DFT results

| Compound | Space group | Case | Functional | Remark | Result |
|---|---|---|---|---|---|
| bare α-Al2O3(0001) | - | ordered monolayer of the phosphonic acid C11H25O3P (R-PO(OH)2 → RPO3H* + H*, R = undecyl, H* on a surface anion), 5.11 molecules per nm², 1 per cell | rev-vdW-DF2 | not checked against measurements; protons moved, so the layer isn't quite the equation's product; includes a rearrangement of the surface | reaction energy per molecule (from the uncoated surface and the gas, negative if favourable) -4.20 eV; reaction energy per area (from the uncoated surface and the gas, negative if favourable) -21.5 eV/nm² |
| Hf(OMe)4 adsorbed on bare Co(0001) | - | molecular adsorption, coverage 0.68 nm⁻² | rev-vdW-DF2 | - | shortest bond from adsorbate Hf to surface Co 2.56 Å |
| non-crystalline PtAl | - | prepared by the melt-quenching technique | DFT (PBEsol) | a learned potential made the glass | density of states at the Fermi level 0.30 states/(eV atom); energy above the P213 crystal 0.221 eV/atom |
| tetragonal P42/nmc phase of Hf0.5Zr0.5O2 with La (3.12% of cation sites) and Y (3.12% of cation sites), charge-balanced by vacancies on 1.56% of the O sublattice | - | zero pressure, one Hf15Zr15LaYO63 SQS | r2SCAN+rVV10 | the tetragonal cell is distorted, and is tetragonal only on average | effective coordination number of Y 7.5; mean bond length of Y 2.320 Å; effective coordination number of O 3.3; mean bond length of O 2.147 Å |
| gas-phase dissociation Mo(Me-amd)2⁻ (rearranged) → Mo(Me-amd) + Me-amd⁻ | - | Me-amd: N,N'-dimethylacetamidinato | ωB97M-V//ωB97X-D3(BJ) | not checked against measurements; the ion is at best metastable | dissociation energy at 0 K 2.32 eV |
| anatase TiO2 | I41/amd | Sr on Ti's site | DD-RSH-CAM | - | transition level above valence band (0/-2) 2.15 eV; transition level below conduction band (0/-2) 2.51 eV |
| single Cu adatom at an Bi-substituted A-type step of Cu(111), with every second edge atom replaced by Bi | - | - | transition-state theory on r2SCAN+rVV10 | this method missed its lab check on barriers; the adatom is metastable, as it's lower once it enters or rearranges the surface; the added element's arrangement is assumed | rate per path of hopping on the terrace (25 °C) 8.5e+10 s⁻¹ |
| zinc-blende CdS | F-43m | W on Cd's site | hybrid DFT (HSE06) | - | distance from the W atom to its nearest neighbour, S (charge +4) 2.19 Å; displacement of the W atom from the lattice site (charge +4) 0.03 Å; distance from the W atom to its nearest neighbour, S (charge +3) 2.24 Å; displacement of the W atom from the lattice site (charge +3) 0.02 Å; distance from the W atom to its nearest neighbour, S (charge +2) 2.32 Å; displacement of the W atom from the lattice site (charge +2) 0.02 Å |
| low-cristobalite SiO2(101) with 4.9 single silanol groups per square nanometre | - | reaction O-HfBr3* + H2S → O-HfBr2(SH)* + HBr (co-reactant's ligand exchange; following O-H* + HfBr4 → O-HfBr3* + HBr; the grafted Hf is bonded to one O and one OH of the surface), in-plane supercell area 1.63 nm² | RPBE//r2SCAN+rVV10 | not checked against measurements | adsorption energy before reaction (negative if bound) 0.02 eV; reaction energy (from the separated reactants to the separated products) 0.64 eV; reaction energy (from the separated reactants to the separated products, at the best site found) 0.54 eV; reaction energy (from the separated reactants to the adsorbed products, before desorption) 0.63 eV; desorption energy of the gaseous product 0.00 eV |
| CH3CH(ads) → CH2CH(ads) + H(ads) on Si-terminated TaSi2(10-12) | - | - | harmonic transition-state theory on RPBE//rev-vdW-DF2 | - | log10 of the forward rate constant in s⁻¹ (200 °C) 5.2; log10 of the forward rate constant in s⁻¹ (300 °C) 6.5; log10 of the forward rate constant in s⁻¹ (400 °C) 7.4; log10 of the backward rate constant in s⁻¹ (300 °C, per site at unit coverages) 7.4 |
| clean m-WO3(001) | - | etch step COF2(g) → COF (on 1 O) + F (on 1 W) (COF2 breaking its C-F bond), 1.08 nm² slab cell | transition-state theory on rev-vdW-DF2//r2SCAN+rVV10 | not checked against measurements; a higher saddle may lie on the way | log10 of the rate of crossing the barrier in s⁻¹ (from the gas at 1 Torr, per free site, 25 °C) -10.4; log10 of the rate of crossing the barrier in s⁻¹ (from the gas at 1 Torr, per free site, 250 °C) -5.7; log10 of the rate of crossing the barrier in s⁻¹ (from the gas at 1 Torr, per free site, 600 °C) -3.1; log10 of the rate constant of crossing the barrier in s⁻¹ (from the adsorbed state, 25 °C) -7.4; log10 of the rate constant of crossing the barrier in s⁻¹ (from the adsorbed state, 250 °C) 0.9; log10 of the rate constant of crossing the barrier in s⁻¹ (from the adsorbed state, 600 °C) 5.3 |
| bare, unpassivated (110) NiAl | - | surface Ni atom (bonded to 6 Al and 4 Ni, and to Br of the adsorbate; 0.2 Å below the adsorbate-free surface's top heavy atom; one of 2 alike) beside adsorbed atomic Br, surface coverage 1.08 nm⁻² | r2SCAN+rVV10 | - | shortest bond length Ni-Al 2.39 Å; longest bond length Ni-Al 2.59 Å; shortest bond length Ni-Ni 2.78 Å; longest bond length Ni-Ni 2.88 Å; bond length Ni-Br (to the adsorbate) 2.55 Å |